## monoclinic Na(H3PO4)(HSO4) [P21, #4], electrons
HSE06 + spin-orbit coupling results
Seebeck coefficient α for a doping density of 1e+18/cm³ at 300 K: -410 μV K⁻¹
Seebeck coefficient α for a doping density of 1e+19/cm³ at 300 K: -219 μV K⁻¹
Seebeck coefficient α for a doping density of 1e+20/cm³ at 300 K: -71 μV K⁻¹

## rhombohedral Ca3MoO6 [R-3, #148], electrons
r2SCAN + spin-orbit coupling results
Seebeck coefficient α for a doping density of 1e+18/cm³ at 300 K: -685 μV K⁻¹
Seebeck coefficient α for a doping density of 1e+19/cm³ at 300 K: -486 μV K⁻¹
Seebeck coefficient α for a doping density of 1e+20/cm³ at 300 K: -290 μV K⁻¹
Seebeck coefficient α for a doping density of 1e+21/cm³ at 300 K: -108 μV K⁻¹

## orthorhombic ScInSe3 [Cmc21, #36], electrons
r2SCAN + spin-orbit coupling results
remark: The undoped crystal's own electrons and holes change the coefficient by 10 μV/K or more up to 10¹⁸ per cm³ at 900 K, and the second set's often at heavier doping and lower temperature too. Those values hang on the gap, and on giving electrons and holes the same relaxation time. r2SCAN usually makes a gap too narrow. HSE06 gives these bands a gap of 1.29 eV
Seebeck coefficient α for a doping density of 1e+18/cm³ at 300 K: -550 μV K⁻¹
Seebeck coefficient α for a doping density of 1e+19/cm³ at 300 K: -352 μV K⁻¹
Seebeck coefficient α for a doping density of 1e+20/cm³ at 300 K: -158 μV K⁻¹
Seebeck coefficient α for a doping density of 1e+21/cm³ at 300 K: -25 μV K⁻¹

## ZnAl4As4Se [R3m], electrons
HSE06 + spin-orbit coupling results
Seebeck coefficient α for a doping density of 1e+18/cm³ at 300 K: -469 μV K⁻¹
Seebeck coefficient α for a doping density of 1e+19/cm³ at 300 K: -275 μV K⁻¹
Seebeck coefficient α for a doping density of 1e+20/cm³ at 300 K: -108 μV K⁻¹
Seebeck coefficient α for a doping density of 1e+21/cm³ at 300 K: -22 μV K⁻¹

## rock-salt dysprosium phosphide, holes
r2SCAN + spin-orbit coupling results
remark: The undoped crystal's own electrons and holes change the coefficient by 10 μV/K or more up to 10²⁰ per cm³ at 300 K, up to 10²¹ at 600 K and up to 10²¹ at 900 K, and the second set's often at heavier doping and lower temperature too. Those values, of which some even have their sign reversed, hang on the overlap, and on giving electrons and holes the same relaxation time. r2SCAN can close a real gap. In the DFT code and without spin-orbit coupling, HSE06 gives these bands no gap
Seebeck coefficient α for a doping density of 1e+18/cm³ at 300 K: -4 μV K⁻¹
Seebeck coefficient α for a doping density of 1e+19/cm³ at 300 K: -4 μV K⁻¹
Seebeck coefficient α for a doping density of 1e+20/cm³ at 300 K: -3 μV K⁻¹
Seebeck coefficient α for a doping density of 1e+21/cm³ at 300 K: 10 μV K⁻¹

## triclinic S4I2O15 [P1, #1], electrons
r2SCAN + spin-orbit coupling results
Seebeck coefficient α for a doping density of 1e+18/cm³ at 300 K: -692 μV K⁻¹
Seebeck coefficient α for a doping density of 1e+19/cm³ at 300 K: -494 μV K⁻¹
Seebeck coefficient α for a doping density of 1e+20/cm³ at 300 K: -294 μV K⁻¹
Seebeck coefficient α for a doping density of 1e+21/cm³ at 300 K: -79 μV K⁻¹

## orthorhombic dicalcium aluminate [Fmmm, #69], electrons
r2SCAN + spin-orbit coupling results
Seebeck coefficient α for a doping density of 1e+18/cm³ at 300 K: -399 μV K⁻¹
Seebeck coefficient α for a doping density of 1e+19/cm³ at 300 K: -209 μV K⁻¹
Seebeck coefficient α for a doping density of 1e+20/cm³ at 300 K: -67 μV K⁻¹

## Sr2Ta2O7 [Cmc21], electrons
r2SCAN + spin-orbit coupling results
Seebeck coefficient α for a doping density of 1e+18/cm³ at 300 K: -504 μV K⁻¹
Seebeck coefficient α for a doping density of 1e+19/cm³ at 300 K: -308 μV K⁻¹
Seebeck coefficient α for a doping density of 1e+20/cm³ at 300 K: -130 μV K⁻¹
Seebeck coefficient α for a doping density of 1e+21/cm³ at 300 K: -37 μV K⁻¹

## half-Heusler TiPtGe [F-43m], holes
r2SCAN + spin-orbit coupling results
remark: The undoped crystal's own electrons and holes change the coefficient by 10 μV/K or more up to 10¹⁹ per cm³ at 900 K, and the second set's often at heavier doping and lower temperature too. Those values hang on the gap, and on giving electrons and holes the same relaxation time
Seebeck coefficient α for a doping density of 1e+18/cm³ at 300 K: 585 μV K⁻¹
Seebeck coefficient α for a doping density of 1e+19/cm³ at 300 K: 388 μV K⁻¹
Seebeck coefficient α for a doping density of 1e+20/cm³ at 300 K: 199 μV K⁻¹
Seebeck coefficient α for a doping density of 1e+21/cm³ at 300 K: 65 μV K⁻¹

## orthorhombic cesium octahydrotriborate [Cmcm, #63], electrons
r2SCAN + spin-orbit coupling results
Seebeck coefficient α for a doping density of 1e+18/cm³ at 300 K: -530 μV K⁻¹
Seebeck coefficient α for a doping density of 1e+19/cm³ at 300 K: -335 μV K⁻¹
Seebeck coefficient α for a doping density of 1e+20/cm³ at 300 K: -166 μV K⁻¹
Seebeck coefficient α for a doping density of 1e+21/cm³ at 300 K: -105 μV K⁻¹

## monoclinic AgCuO2 [C2/m, #12], holes
r2SCAN + spin-orbit coupling results
remark: The undoped crystal's own electrons and holes change the coefficient by 10 μV/K or more up to 10²⁰ per cm³ at 300 K, up to 10²¹ at 600 K and up to 10²¹ at 900 K, and the second set's often at heavier doping and lower temperature too. Those values, of which some even have their sign reversed, hang on the overlap, and on giving electrons and holes the same relaxation time. r2SCAN can close a real gap. HSE06 gives these bands a gap of 0.83 eV
Seebeck coefficient α for a doping density of 1e+18/cm³ at 300 K: -21 μV K⁻¹
Seebeck coefficient α for a doping density of 1e+19/cm³ at 300 K: -18 μV K⁻¹
Seebeck coefficient α for a doping density of 1e+20/cm³ at 300 K: 16 μV K⁻¹
Seebeck coefficient α for a doping density of 1e+21/cm³ at 300 K: 85 μV K⁻¹

## monoclinic BiSb3Te6 [Cm, #8], electrons
HSE06 + spin-orbit coupling results
Seebeck coefficient α for a doping density of 1e+18/cm³ at 300 K: -222 μV K⁻¹
Seebeck coefficient α for a doping density of 1e+19/cm³ at 300 K: -164 μV K⁻¹
Seebeck coefficient α for a doping density of 1e+20/cm³ at 300 K: -50 μV K⁻¹

## monoclinic CdSnAsP [Cc, #9], electrons
HSE06 + spin-orbit coupling results
Seebeck coefficient α for a doping density of 1e+18/cm³ at 300 K: -151 μV K⁻¹
Seebeck coefficient α for a doping density of 1e+19/cm³ at 300 K: -47 μV K⁻¹

## rock-salt scandium bismuthide, electrons
r2SCAN + spin-orbit coupling results
remark: The undoped crystal's own electrons and holes change the coefficient by 10 μV/K or more up to 10²¹ per cm³ at 300 K, up to 10²¹ at 600 K and up to 10²¹ at 900 K, and the second set's often at heavier doping and lower temperature too. Those values hang on the overlap, and on giving electrons and holes the same relaxation time. r2SCAN can close a real gap. HSE06 gives these bands no gap
Seebeck coefficient α for a doping density of 1e+18/cm³ at 300 K: -6 μV K⁻¹
Seebeck coefficient α for a doping density of 1e+19/cm³ at 300 K: -6 μV K⁻¹
Seebeck coefficient α for a doping density of 1e+20/cm³ at 300 K: -6 μV K⁻¹
Seebeck coefficient α for a doping density of 1e+21/cm³ at 300 K: -7 μV K⁻¹

## orthorhombic cesium tetrafluoroaurate [Immm, #71], electrons
HSE06 + spin-orbit coupling results
Seebeck coefficient α for a doping density of 1e+18/cm³ at 300 K: -734 μV K⁻¹
Seebeck coefficient α for a doping density of 1e+19/cm³ at 300 K: -535 μV K⁻¹
Seebeck coefficient α for a doping density of 1e+20/cm³ at 300 K: -336 μV K⁻¹
Seebeck coefficient α for a doping density of 1e+21/cm³ at 300 K: -133 μV K⁻¹

## trigonal ScAl2F9 [P-3m1, #164], holes
HSE06 + spin-orbit coupling results
Seebeck coefficient α for a doping density of 1e+18/cm³ at 300 K: 807 μV K⁻¹
Seebeck coefficient α for a doping density of 1e+19/cm³ at 300 K: 609 μV K⁻¹
Seebeck coefficient α for a doping density of 1e+20/cm³ at 300 K: 411 μV K⁻¹
Seebeck coefficient α for a doping density of 1e+21/cm³ at 300 K: 214 μV K⁻¹